Computed values

Compound	Symmetry	Theory	Result
KCaH3	Pnma	HSE06	calculated band gap 4.5 eV
GaCuSi2AsP3	P1, no. 1	r²SCANh, of the electrons alone, at long wavelengths	birefringence 0.034; refractive index 3.266